Computed values

Crystal & Symmetry & Method & Hole effective mass (harmonic mean over directions) [m_e] \\
\hline
CuAl3As2Se2 & No. 115 & r²SCAN+D3(BJ)-ATM & 0.499 \\